Crystal; Symmetry; Case; Theory; Remark; Formation energy [eV/atom]
ScFeAl2; Cmcm; spins ferromagnetic; optPBE-vdW; doubtful: it includes the strain energy of another functional's geometry; -0.4
HfCuF6; R-3; -; SevenNet-0 (machine-learned potential); -; -2.9
Na2Pd3O4; Immm; -; r2SCAN; -; -1.0
Sn3Pb3STe5; Cm; -; r2SCAN; -; -0.4